Computed values

When Ir(acac)(CO)₂* = Ir(acac)(CO)* + CO* on Si-covered Ir(211), 2.2 Si per nm² (1.82 nm² cell, acac: acetylacetonate) is calculated with rev-vdW-DF2 (remark: this method missed its lab check on clean surfaces' barriers; it binds differently on the clean surface), the ΔΔE_TS (covered − clean, each vs. gas phase) is 1.06 eV.
When Mn on Al's site in alpha-Al2O3 (space group R-3c) (net spin 4 μB at charge 0 and 5 μB at charge -1) is calculated with HISS (remark: such values missed their lab check), the vertical photoluminescence energy for electron capture at charge 0 is 3.37 eV, the vertical photoionisation energy for electron release from charge state -1 is 6.94 eV, the vertical emission energy for radiative hole capture at charge state -1 is 2.50 eV and the vertical valence-band-to-defect transition energy, initial charge 0 is 6.07 eV.
When a Zn atom (bonded to 5 O; to 4 O without the defect; 3.59 Å from the defect) at interstitial H (charge -1; as H on metal; nearest metals Ga at 1.6 Å, Zn at 1.7 Å, Zn at 2.8 Å, Ga at 3.1 Å and Zn at 3.4 Å) in non-crystalline Ga-Zn oxide of metal composition Ga:Zn = 1:2 is calculated with LAK on r2SCAN geometries (remark: such values missed their lab check; a learned potential made the glass; usually not the lowest form at this charge; includes a lasting rearrangement of the glass; the sign means little, as η is near 1), the ⁶⁷Zn quadrupole coupling constant (C_Q) is -21.5 MHz.
When the overall reaction W(CO)₆(g) + 4 CH₃CH₂OH(g) → W(s) + 6 CH₃CHO(g) + 2 CO₂(g) is calculated with ωB97M(2) with measured sublimation enthalpies (remark: the same calculation in ωB97M-V missed its lab check), the enthalpy change of the reaction at 298 K is 1.54 eV.
When H_i in the interfacial region of HfO₂ on Si(001) (7.9 Å into the Si from interface 2, the lower (001) face of Si against HfO2, bonded to 2 Si at charge +1, bonded to 1 Si at charge -1) is calculated with TASK (remark: one site in one model; its depth differs with its charge; the same calculation in HSE06 missed its lab check), the effective correlation energy U_eff at charge state 0 is 0.01 eV.
We ran optB88-vdW//rev-vdW-DF2 on the reaction NH* → H* + N* on Mo(321) precovered with 14.4 NH per nm² (1.11 nm² cell) (remark: not checked against measurements; the layer rearranges into a higher form than its reference, and a lower one may exist; the search may have missed a lower arrangement of the layer) and found that its reaction energy at infinite separation of the adsorbed species is -0.52 eV.
When Li on Ga's site next to Zr on Ga's site in β-Ga2O3 (space group C2/m) (charge +1, spin 1, on the Ga site with 4 O at a mean 1.84 Å and the Ga site with 6 O at a mean 2.00 Å, about C1 symmetry, nucleus: Zr with 6 O at 2.03 to 2.17 Å, part of the defect, 4.85 Å from the atom with the most spin) is calculated with DD-PBE0 on HSE06 geometries (remark: the sign means little, as η is near 1), the quadrupole interaction constant eQV_zz/h for zirconium-91 is -35.9 MHz.
When a bilayer of WSiGeN4 (N-Si-N-W-N-Ge-N from the bottom) on MoSi2N4 in AbBcBbA CaAbAaC stacking (sites lettered from the bottom, anions in capitals, strained to a common lattice) is calculated with LDA (remark: not checked against measurements), the energy difference from the AbBcBbA BcCaCcB stacking is -0.05 meV per unit cell, the interlayer spacing d (between the facing atomic planes) is 2.994 Å, the change in electrostatic potential from the bottom vacuum to the top vacuum is -695.0 mV, the rigid-layer shear (C) mode frequency is 15.6 1/cm and the out-of-plane rigid-layer mode frequency is 25.2 1/cm.
When the gas-phase protolysis of the Rh–Cp bond in Rh(CH2CHCHCH2)Cp by CH₃OH, giving Rh(CH₂CHCHCH₂)(CH₃O) + CpH is calculated with PBE0-D3(BJ)//ωB97X-D3(BJ) (remark: the same calculation in ωB97M-V missed its lab check on activation energies; the saddle lies below the separated products), the enthalpy of the singlet transition state relative to the separated reactants at 298 K is 123.4 kJ/mol.
We ran harmonic transition-state theory on optB88-vdW//rev-vdW-DF2 on the reaction RhCl(CO)₂* → RhCl(CO)* + CO* on Al/Rh-terminated RhAl(110) precovered with 4.0 C₂H₅ per nm² (1.01 nm² cell) (remark: the same calculation in rev-vdW-DF2 missed its lab check on clean surfaces' barriers; may be too fast, as any rise to the separated fragments isn't counted) and found that its log10(k_1/s⁻¹), forward step, T = 200 °C is 10.4, its log10(k_1/s⁻¹), forward step, T = 300 °C is 10.8, its log10(k_1/s⁻¹), forward step, T = 400 °C is 11.0 and its common logarithm of the reaction probability per surface collision from the gas phase at 300 °C, layer blocking not included is 0.0.
When a Si atom (in C6H15O3Si; bonded to 3 O, and to F of the surface) of reacted Si(OEt)4 (split into C6H15FO3Si (with F from the slab, with no bond to the surface) and C2H5O (on Si)) on Si(100)-(2×1), with one F on each dimer atom (coverage 0.85 per nm²) is calculated with r2SCAN ΔSCF on r2SCAN+rVV10 geometries (remark: its lab check passed, but had no case like this; other products may be lower), the Si 2p3/2 binding energy (referenced to the vacuum level of the adsorbate-free surface, calibrated to one measured line) is 108.12 eV, the Si 2p3/2 binding energy shift relative to the substrate peak is 2.58 eV, the initial-state contribution to the substrate-referenced silicon 2p3/2 binding-energy shift is 0.06 eV and the Si 2p3/2 core-level shift from the substrate line (final-state part only) is 2.52 eV.
We ran r2SCAN ΔSCF on r2SCAN+rVV10 geometries on a surface Ru atom (bonded to 9 Ru, and to O of the adsorbate; level with the adsorbate-free surface's top heavy atom) beside intact adsorbed BuPO3H2 on clean Ru(0001) (coverage 0.63 per nm²) (remark: its lab check passed, but had no case like this) and found that its Ru 3d5/2 BE (vs. E_F, one-point calibration to experiment) is 279.86 eV, its Ru 3d5/2 binding energy shift relative to the substrate peak is -0.14 eV, its initial-state contribution to the substrate-referenced ruthenium 3d5/2 binding-energy shift is -0.06 eV and its Ru 3d5/2 core-level shift from the substrate line (final-state part only) is -0.08 eV.
When the B–Sn complex (B_{Ga}–Sn_{Ga}) in GaN (charge +1, C1 symmetry, local vibrational mode: the 2nd highest of 7) is calculated with r²SCAN (remark: may lie within the host's longitudinal optical band), the wave number within the harmonic approximation is 760 1/cm and the mode wavenumber in the harmonic approximation (defect B as B-10 rather than B-11) is 775 1/cm.
When the reaction ZrBr4(g) + 3 Al(CH3)3(g) → ZrAl3(s) + 5/2 C2H6(g) + 4 CH3Br(g) is calculated with r2SCAN+rVV10//rev-vdW-DF2 (remark: this method missed its lab check, putting depositions too far uphill), the electronic contribution to the reaction energy is 2.63 eV, the Gibbs reaction energy at 200 °C, all gases at 1 bar each is 2.39 eV, the Gibbs reaction energy at 300 °C, all gases at 1 bar each is 2.28 eV and the Gibbs reaction energy at 400 °C, all gases at 1 bar each is 2.20 eV.
When the transition state of the gas-phase protolysis Pt(CH3)3Cp + HBr → Pt(CH3)2CpBr + CH4 (singlet path, step 1 of 2) is calculated with ωB97X-D3(BJ), the imaginary frequency ν‡ (absolute value) is 738 1/cm, the Pt–H distance for the extra bond between the two reactants is 1.90 Å, the Mayer bond order of the extra platinum–hydrogen bond connecting the two reactant fragments is 0.16 and the net Hirshfeld charge on the first reactant moiety is 0.46 e.
We ran LDA on wz-Zn₀.₆₇Mg₀.₃₃O with a cation-site Be concentration of 4.17% (stress-free, one quasi-random Zn30Mg16Be2O48 cell, single domain) (remark: the same calculation in r2SCAN+rVV10 missed its lab check) and found that its piezoelectric tensor component d33 is 14.0 pm/V, its piezoelectric tensor component d31 is -6.6 pm/V, its piezoelectric tensor component d15 is -11.2 pm/V and its effective d33,f of a film clamped by its substrate, along c is 6.82 pm/V.
When the aqueous cleavage of the Si-Si bond of SiF3-SiH2CH3 (a cluster model of carbon-doped silicon) by water (3 further explicit waters, in pure water, associative path) is calculated with r2SCAN-D4/SMD//B3LYP-D4 (remark: this method missed its lab check; a structure keeps a stray imaginary mode), the relative Gibbs energy of the post-reaction complex (25 °C, separated reactants as zero) is -95.8 kJ/mol.
When enol Hhfac adsorbed on bare Pt(111) (coverage 0.94 per nm², intact) is calculated with r2SCAN+rVV10 (remark: this method missed its lab check), the E_ad (negative values indicate attraction to the surface) is -1.67 eV.
We ran r²SCAN on an In atom (bonded to 5 O; 3.81 Å from the defect) at an O vacancy holding one H (charge +1; as H on metal; the missing O was bonded to 1 In and 3 Zn; nearest metals Zn at 1.8 Å, Zn at 1.8 Å, Zn at 2.0 Å, In at 2.4 Å and Ga at 3.6 Å) in a-In–Ga–Zn–O with cation ratio In:Ga:Zn = 1:1:4 (remark: not checked against measurements; a learned potential made the glass; without the cell's charged background, about 0.2 eV higher per unit of positive charge; with the core hole its sign may differ) and found that its In 1s binding energy shift without final-state effects, relative to the In average in the defect-free film is 0.24 eV and its change in the atom's initial-state In 1s binding energy on introducing the defect is 0.11 eV.
We ran HSE06 on an interstitial Mg atom (Mgᵢ) in luzonite-type Ga₀.₇₅Al₀.₂₅As (an ordered alloy) (remark: a lower state may be missing; the guest may have taken a host atom's site; this method missed its lab check) and found that its transition level (2+/0) above E_v is 1.17 eV and its transition level (2+/0) below E_c is 0.50 eV.
When the second intermediate on the aqueous F⁻ pathway for breaking the Si-Ge bond of the SiH₂(GeH₃)-GeH₃ cluster representing SiGe (6 further explicit waters, etchant at 1 mol/L, associative path; at this point: with the bond broken and a new group on the center) is calculated with ωB97M-V/SMD//B3LYP-D4, the net atomic charge of the silicon centre from intrinsic atomic orbitals is 0.93 e, the IAO atomic charge on the departing Ge atom is -0.41 e and the Wiberg index of the Si–F bond just formed is 0.55.
When diffusion of the pair of substitutional W and a vacancy on Si sites along the (110) twin boundary in MnP-type NiSi is calculated with PBEsol (remark: not checked against measurements; a path might leave an antisite behind; may depend on the cell's width), the E_m along [001] is 1.59 eV, the E_m along [1-10] is 1.59 eV, the lowest activation energy for migration along the boundary minus that in the bulk is 0.21 eV and the migration barrier in the easiest direction minus the bulk's, plus the segregation energy is -1.59 eV.
When SiF₂I₂* → SiFI₂* + F* on the Si-terminated Mo₅Si₃(110) surface is calculated with harmonic transition-state theory on RPBE//rev-vdW-DF2 (remark: the path may rise further; only an estimate, as no saddle converged), the log10 of the reverse reaction rate per site in s⁻¹ at unit coverages and 300 °C is 9.1 and the reactive sticking coefficient at 300 °C (log10) is -9.1.
When the gas-phase ligand exchange SiF2(CH2CH3)2 + Zn(C2H5)2 → SiF(CH2CH3)3 + Zn(C2H5)F is calculated with r2SCAN-D4//ωB97X-D3(BJ) (remark: not checked against measurements), the Δ_rH(298 K) is 39.4 kJ/mol.
We ran LDA on wurtzite Al₀.₆₇Sc₀.₃₃N alloyed with Zn and Hf at 4.17% and 4.17% of the cation sites, respectively (stress-free, one quasi-random Al28Sc16Hf2Zn2N48 cell, uniform polarization reversal through the layered hexagonal structure) (remark: not checked against measurements) and found that its ferroelectric switching barrier is 27.5 meV per formula unit, its total energy change on polarization reversal with the dopant configuration frozen is 6.7 meV per formula unit and its ferroelectric polarization P_s along c, half of the total reversal 2P_s is 100.8 μC/cm2.
When a Ga atom (bonded to 5 O; 3.28 Å from the defect) at an O vacancy holding one H (charge -1; as H on metal; the missing O was bonded to 1 In, 2 Ga and 1 Zn; nearest metals Ga at 1.7 Å, Zn at 2.1 Å, In at 2.3 Å, Ga at 2.6 Å and Ga at 3.4 Å) in amorphous In-Ga-Zn oxide (In:Ga:Zn = 1:4:1) is calculated with LAK on r2SCAN geometries (remark: such values missed their lab check; a learned potential made the glass; metals trap two of the electrons, and in HSE06 such forms are almost never as stable as charge +1; includes a lasting rearrangement of the glass), the ⁷¹Ga quadrupole coupling C_Q (eQV_zz/h) is 16.3 MHz.
We ran r2SCAN-D4//ωB97X-D3(BJ) on the gas-phase dissociative electron attachment e⁻ + MnCp(CO)2(N2) → Mn(CO)2(N2)⁻ + Cp (remark: not checked against measurements; the double hybrid and the other functionals disagree; a ground state's spin is unsure) and found that its thermochemical threshold at 0 K is 3.22 eV.
When the band of the symmetric C-H stretch of CH3 bonded to Si (2 modes per cell) at the reacting site after the step O-H* + SiMe3(NEt2) → O-SiMe2(NEt2)* + CH4 on amorphous SiO₂ with a surface OH density of 4.1 nm⁻² (1.5 nm² cell) is calculated with rev-vdW-DF2 (remark: one small patch, and a learned potential made the glass; the product may have lower forms), the average length of the bonds undergoing the stretching vibration is 1.102 Å.
We ran r²SCAN on N on Si's site with added H near the SiO₂/Si(001) interface, model 2 (8.3 Å into the Si from interface 1) (remark: one site in one model; shallow levels aren't counted; the passivant doesn't stay bonded at the defect) and found that its thermodynamically stable charge state across the entire band gap of Si is 0.00 e.
We ran DD-PBE0 on r2SCAN geometries on an extra Pt atom in FSG dielectric (SiOF) (7% F) (charge +1, Fermi level at mid-gap, mean over cells' lowest sites) (remark: not checked against measurements; the glass is a bond-switching model) and found that its E_sol vs. isolated Pt atom is -1.18 eV.
We ran DD-PBE0 on HSE06 geometries on the La–W complex (La_{Hf}–W_{Hf}) in monoclinic HfO₂ (space group P2₁/c) (charge +2, spin 1/2, about C1 symmetry, nucleus: O with 1 O at 2.09 Å and 4 Hf at 2.19 to 2.56 Å, with the most spin) and found that its isotropic hyperfine interaction with the oxygen-17 nucleus is -69.7 MHz, its A_dip(¹⁷O) (A∥ = A_iso + 2A_dip) is -81.2 MHz, its ¹⁷O quadrupole coupling constant is -7.53 MHz and its ∫(ρ↑ − ρ↓) dV over the atom's Voronoi cell is 0.498 electrons.
When a surface Si atom (bonded to 3 N; 0.1 Å below the adsorbate-free surface's top heavy atom) beside intact adsorbed O3 on clean (10-10) surface of β-Si₃N₄ (coverage 0.76 per nm²) is calculated with r2SCAN ΔSCF on r2SCAN+rVV10 geometries (remark: its lab check passed, but had no case like this; a bond of the surface opens), the Si 2p3/2 binding energy (referenced to the vacuum level of the adsorbate-free surface, calibrated to one measured line) is 108.52 eV, the Si 2p3/2 binding energy shift relative to the substrate peak is 1.14 eV, the initial-state contribution to the substrate-referenced silicon 2p3/2 binding-energy shift is 1.14 eV and the Si 2p3/2 core-level shift from the substrate line (final-state part only) is 0.00 eV.